Simulation summary

α-aluminium oxide, Si substituting for Al next to an Al monovacancy, defect charge -1, electron spin 1/2, point symmetry ~C1; hybrid DFT (HSE06); total spin population on the Al atoms: -0.02 electrons; total spin population on the O atoms: 1.02 electrons; total spin population on the Si atoms: 0.00 electrons
aluminium nitride, C substituting for N next to a N monovacancy, charge state +3, total spin 1/2, point group approx. Cs; DD-PBE0 on HSE06 geometries; total spin population on the Al atoms: 0.12 electrons; total spin population on the C atoms: 0.64 electrons; total spin population on the N atoms: 0.25 electrons